Calculated properties

Cd₅BeS₃Te₃ in Cm / r²SCAN / shortest distance from S to its first shell of neighbours: 2.102 Å / longest distance from S to its first shell of neighbours: 2.581 Å
C₁₈H₁₄N₂S₄ in P2₁/c / r2SCAN+D3(BJ) / shortest distance from S to its first shell of neighbours: 1.720 Å / longest distance from S to its first shell of neighbours: 1.742 Å
Pb₇S₅Se₂ in C2/m / HSE06 / shortest distance from S to its first shell of neighbours: 2.975 Å / longest distance from S to its first shell of neighbours: 3.009 Å
Hf2NbS5Te in Cm / r2SCAN+D3(BJ) / shortest distance from S to its first shell of neighbours: 2.481 Å / longest distance from S to its first shell of neighbours: 2.544 Å
C₆Cl₄S₄ in P2₁/c / r2SCAN+D3(BJ) / shortest distance from S to its first shell of neighbours: 1.744 Å / longest distance from S to its first shell of neighbours: 1.759 Å
Al₂SeSCl₂ in Pm / HSE06+D3 / shortest distance from S to its first shell of neighbours: 2.299 Å / longest distance from S to its first shell of neighbours: 2.314 Å
WSSe in Pm / r2SCAN+D3(BJ) / shortest distance from S to its first shell of neighbours: 2.398 Å / longest distance from S to its first shell of neighbours: 2.418 Å
C₆H₄Br₂O₂S in Pc / r2SCAN+D3(BJ) / shortest distance from S to its first shell of neighbours: 1.724 Å / longest distance from S to its first shell of neighbours: 1.725 Å